Computed values

formula & space group & system & theory & result \\
\hline
Pt21Mn6Th & R-3, no. 148 & - & r2SCAN & D_calc 17.75 g/cc; energy above the convex hull of competing phases 36 meV/atom; atomization energy per atom 5.74 eV per atom; total DOS at the Fermi energy 0.75 per eV per atom \\
Sn13AcLaBa13O42 & P1, no. 1 & - & PBEsol & D_calc 7.19 g/cc; energy above the convex hull of competing phases 24 meV/atom \\
Cd7MoAs16 & I222, no. 23 & - & r²SCAN+rVV10 & D_calc 5.82 g/cc; energy above the convex hull of competing phases 131 meV/atom; atomization energy per atom 2.70 eV per atom \\
Co3Fe3B2Te & P42/mcm, no. 132 & - & r2SCAN & D_calc 7.71 g/cc; energy above the convex hull of competing phases 135 meV/atom; atomization energy per atom 4.86 eV per atom; total DOS at the Fermi energy 0.51 per eV per atom \\
Zn19Mg7Cu2Te27 & Imm2, no. 44 & - & r2SCAN & D_calc 5.17 g/cc; energy above the convex hull of competing phases 27 meV/atom; atomization energy per atom 2.62 eV per atom \\
Ga3Ni5Ba & P63/mmc, no. 194 & - & r2SCAN & D_calc 7.57 g/cc; energy above the convex hull of competing phases 45 meV/atom; atomization energy per atom 4.07 eV per atom; total DOS at the Fermi energy 0.55 per eV per atom \\
As4P7 & C2/c, no. 15 & - & vdW-DF3-opt2 & D_calc 3.37 g/cc; energy above the convex hull of competing phases 69 meV/atom \\
W3Ti2N6 & P63/mcm, no. 193 & spin-paired calculation & r2SCAN & D_calc 10.79 g/cc; atomization energy per atom 6.69 eV per atom; total DOS at the Fermi energy 0.649 per eV per atom \\
Nb34Ca6C39 & I4/m, no. 87 & - & r2SCAN & D_calc 6.90 g/cc; atomization energy per atom 7.19 eV per atom; total DOS at the Fermi energy 0.292 per eV per atom \\
Cr16Nb7La & P-43m, no. 215 & - & r2SCAN & D_calc 7.50 g/cc; energy above the convex hull of competing phases 288 meV/atom; atomization energy per atom 4.08 eV per atom; total DOS at the Fermi energy 0.91 per eV per atom \\
SnAl3MgN5 & I-4, no. 82 & - & r2SCAN & D_calc 4.18 g/cc; energy above the convex hull of competing phases 89 meV/atom; atomization energy per atom 5.06 eV per atom \\
SnTi3Mn2O12 & P21, no. 4 & - & r²SCAN+U & D_calc 5.13 g/cc; energy above the convex hull of competing phases 36 meV/atom \\